We ran rev-vdW-DF2//r2SCAN+rVV10 on the reaction Zr* + F* + SiH4(g) → ZrH* + SiH3F(g) at the added Zr atom (originally bonded to 6 F) on β-ZrF4(100) with one added ZrF4 unit (1.54 nm² cell) (remark: not checked against measurements) and found that its ΔE_uptake of the ligand is 1.04 eV.

We ran HSE06-D3(BJ)//r2SCAN+rVV10 on the reaction Hf* + PEt3(g) → Hf(PEt3)* at a top Hf atom (originally bonded to 6 F; already out on the surface, 6.3 Å from its lattice site) on fluorinated monoclinic HfO2(-111), with 18.3 F per nm² (in a rebuilt form of the surface, 1.31 nm² cell) (remark: not checked against measurements; the surface has many rebuilt forms, and lower ones may exist; the surface is metastable, as it has a lower form) and found that its ΔE_uptake of the ligand is -2.09 eV.